We ran DFT-r2SCAN on Y2MgAg6 (C2/m) and found that its width of hyperbolic range is 0.00 eV and its mean interband ε2 from 800 to 2500 nm is 31.
We ran DFT-r2SCAN on Sr₂MgAg₃Al₄ (P-4m2) and found that its width of hyperbolic range is 0.00 eV and its mean interband ε2 from 800 to 2500 nm is 27.
When PdPt₃Zn₇ (Cmcm) is calculated with DFT-r2SCAN, the width of hyperbolic range is 0.00 eV and the mean interband ε2 from 800 to 2500 nm is 45.
We ran DFT-r2SCAN on Mg₁₅In₄Ga (P4/mmm) and found that its width of hyperbolic range is 0.00 eV and its mean interband ε2 from 800 to 2500 nm is 43.
When ZnRh₃O₆ (Cmmm) is calculated with DFT-r2SCAN, the width of hyperbolic range is 0.00 eV and the mean interband ε2 from 800 to 2500 nm is 16.
When BaMgAuZn₂ (Imm2) is calculated with DFT-r2SCAN, the width of hyperbolic range is 0.00 eV and the mean interband ε2 from 800 to 2500 nm is 40.
We ran r²SCAN+rVV10 on Sr3La3ScSe8 (R-3m) and found that its width of hyperbolic range is 0.00 eV and its mean interband ε2 from 800 to 2500 nm is 1.6.
When Cu₆ZnGa₂ (C2/m) is calculated with DFT-r2SCAN, the width of hyperbolic range is 0.00 eV and the mean interband ε2 from 800 to 2500 nm is 22.
We ran DFT-r2SCAN on Ca₂Ag₂Au (C2/m) and found that its width of hyperbolic range is 0.00 eV and its mean interband ε2 from 800 to 2500 nm is 33.
We ran DFT-r2SCAN on Sr₂Cu₅Al₅ (Pmmm) and found that its width of hyperbolic range is 0.00 eV and its mean interband ε2 from 800 to 2500 nm is 26.
When ScMg₃Ag (C2/m) is calculated with DFT-r2SCAN, the width of hyperbolic range is 0.00 eV and the mean interband ε2 from 800 to 2500 nm is 45.
When MgPd₂Al₉ (I4₁/amd) is calculated with DFT-r2SCAN, the width of hyperbolic range is 0.00 eV and the mean interband ε2 from 800 to 2500 nm is 83.
When Ba₃Pt₂Ga₂ (Immm) is calculated with DFT-r2SCAN, the width of hyperbolic range is 0.00 eV and the mean interband ε2 from 800 to 2500 nm is 24.
When In3Bi2 (C2/c) is calculated with r²SCAN+rVV10, the width of hyperbolic range is 0.00 eV and the mean interband ε2 from 800 to 2500 nm is 55.
When Y₅Ni₃ (P6₃/mcm) is calculated with DFT-r2SCAN, the width of hyperbolic range is 0.00 eV and the mean interband ε2 from 800 to 2500 nm is 46.
When Hf₃Mn₂Cu (P4/mmm) is calculated with DFT-r2SCAN, the width of hyperbolic range is 0.00 eV and the mean interband ε2 from 800 to 2500 nm is 31.